With rev-vdW-DF2, we obtain for AlClI3(ads) → AlClI2(ads) + I(ads) on Al-terminated Al3Ta(110) a Al-I distance in the transition state (breaking bond) of 3.74 Å, a magnitude of the transition state's imaginary frequency (rigid slab) of 12 cm-1, a net Bader charge on the adsorbate in the transition state of -1.52 e and a zero-point correction to the forward barrier of 0.00 eV. With rev-vdW-DF2, we obtain for the surface dissociation step AlI2* + * → AlI* + I* on Al/Co-terminated CoAl(110) a Al-I distance in the transition state (breaking bond) of 4.29 Å, a magnitude of the transition state's imaginary frequency (rigid slab) of 32 cm-1, a net Bader charge on the adsorbate in the transition state of 0.40 e and a zero-point correction to the forward barrier of -0.01 eV.